Simulation summary

Task: estimate the HSE06 result for a Cr-for-Mg substitution (Cr_{Mg}) in rock-salt MgO (charge +1, spin 3/2, about Oh symmetry, nucleus: Cr with 6 O at 2.02 Å, part of the defect and with the most spin) (remark: transition-metal guests' couplings missed their lab check; the orbital term is left out, and may be large).
Answer: smallest-magnitude principal value of the ⁵³Cr hyperfine tensor 29.9 MHz, ⁵³Cr A-tensor principal component of second-largest magnitude 29.9 MHz, ⁵³Cr principal hyperfine coupling constant (largest in magnitude) 29.9 MHz and core spin-polarisation contribution to the ⁵³Cr Fermi contact term 54.8 MHz